DFT results

formula & symmetry & case & method & ⁷⁵As nuclear quadrupole coupling constant [MHz] & ∫(ρ↑ − ρ↓) dV over the atom's Voronoi cell [electrons] \\
\hline
zinc-blende gallium arsenide & F-43m, #216 & point defect W(i), charge +1, spin 1/2, about C3v symmetry, nucleus: As with 4 Ga at 2.37 to 2.46 Å, 5.11 Å from the atom with the most spin & r2SCAN on HSE06 geometries & 44.4 & 0.034 \\